Computed values

| crystal | symmetry | case | functional | remark | result |
|---|---|---|---|---|---|
| alpha-Al2O3 | #167 | Cu_Al, charge -1, spin 1/2, about C1 symmetry, nucleus: Cu with 6 O at 1.92 to 2.16 Å, part of the defect and with the most spin | r2SCAN on HSE06 geometries | transition-metal guests' couplings missed their lab check; much of the isotropic part may be the PAW potential's error; the orbital term is left out, and may be large | isotropic ⁶³Cu hyperfine coupling a -215 MHz |
| monoclinic ZrO2 | P21/c | Cu on Zr's site, charge 0, spin 1/2, about C1 symmetry, nucleus: Cu with 4 O at 1.81 to 1.89 Å, part of the defect, 3.07 Å from the atom with the most spin | r2SCAN on HSE06 geometries | transition-metal guests' couplings missed their lab check | isotropic ⁶³Cu hyperfine coupling a -3.35 MHz; axial ⁶³Cu hyperfine coupling b (A∥ = a + 2b) 2.26 MHz |
| α-quartz SiO2 | - | Cu_i-C_Si pair, charge 0, spin 1/2, about C2 symmetry, nucleus: Cu with 2 O at 1.78 Å and 1 C at 1.91 Å, part of the defect and with the most spin | PBEsol on HSE06 geometries | transition-metal guests' couplings missed their lab check; much of the isotropic part may be the PAW potential's error; the orbital term is left out, and may be large | isotropic ⁶³Cu hyperfine coupling a -111 MHz |